Calculated properties

F-43m InAs (110)/Ia-3 Dy<sub>2</sub>O<sub>3</sub> (110) junction by r2SCAN+rVV10 => work of interfacial separation 0.67 J m⁻², shortest distance across the interface 2.18 Å, dipole potential step across the interface 1.70 eV
P6<sub>3</sub>mc CdSe (10-10)/Fm-3m LaP (100) junction by r2SCAN+rVV10 => work of interfacial separation 0.73 J m⁻², shortest distance across the interface 2.59 Å, dipole potential step across the interface 1.28 eV
film of YCu<sub>2</sub> on AlGaN<sub>2</sub> (10-10) by r2SCAN meta-GGA => specific interfacial energy 0.06 J m⁻²
Pd dopant on the interfacial Ni site of the NiSi(010)/Si(001) contact, 1.69×10¹⁴ atoms/cm² by HSE06 hybrid DFT (remark: an idealized interface; the same calculation in r2SCAN failed its lab check) => E(Ni site, 2nd NiSi atomic layer) − E(main interface site) 0.00 eV, site energy when replacing nickel in the interior of NiSi, with the main interface site taken as zero 0.39 eV
C solute in Al at 850 K by r2SCAN meta-GGA => intergranular segregation free energy -0.461 eV, lowest site segregation energy ΔE<sub>seg</sub> -0.771 eV, volume misfit of the solute atom 6.555 Å³
Ti(0001) on Ti-ended Ti2AlC(0001) (211 MAX structure) by r2SCAN+rVV10 => interfacial distance 2.52 Å
Im-3m Mo (100)/C2/m NbTe<sub>2</sub> (20-1) junction by r2SCAN+rVV10 => work of interfacial separation 2.29 J m⁻², shortest distance across the interface 2.69 Å, CPD -1.05 eV
a-Sc<sub>0.7</sub>Sr<sub>0.3</sub>O<sub>1.35</sub> deposited on GaN by r2SCAN with hybrid band edges (remark: a learned potential made the glass; this method failed a lab check: barrier for electrons) => conduction band offset (Sc<sub>0.7</sub>Sr<sub>0.3</sub>O<sub>1.35</sub> relative to GaN) 1.561 eV